Computed values

With hybrid DFT (HSE06), we obtain for Pt₃Sn₂Se₆ (P3m1) an atomic volume of 24.8 A^3/atom.
Calculations on O3-NaCoO₂ (R3̄m) with DFT (r2SCAN) yield a computed bandgap energy of 1.77 eV.